First-principles data

When wurtzite ZnO with Mg on 50% of the cation sites ((0001) film at +3% biaxial strain, one quasi-random Zn24Mg24O48 cell) is calculated with DFT-PBEsol (remark: not checked against measurements), the lattice parameter a is 3.352 Å and the lattice constant c is 4.932 Å.

We ran scalar-relativistic LDA on an isolated neutral Ba–Ta atom pair (lowest electronic state found, relative to the separate atoms) (remark: not checked against measurements) and found that its interatomic potential energy U(r) at r = 0.9 Å is 483.7 eV, its interatomic potential energy U(r) at r = 1 Å is 307.0 eV and its interatomic potential energy U(r) at r = 1.1 Å is 197.6 eV.

We ran ωB97M-V/SMD//B3LYP-D4 with 12 explicit outer waters on the aqueous half-reaction [VF3(H2O)3] + e⁻ ⇌ [VF3(H2O)3]⁻ (remark: the method's mean absolute error on like measurements is 0.19 V) and found that its standard potential E° vs. SHE is -0.67 V.

When wurtzite AlN with Ga on 8.33% of the cation sites and Y on 8.33% of the cation sites (stress-free, one quasi-random Al40Ga4Y4N48 cell) is calculated with DFT-r2SCAN, the longitudinal wave velocity along the c axis at constant electric displacement is 9.80 km/s.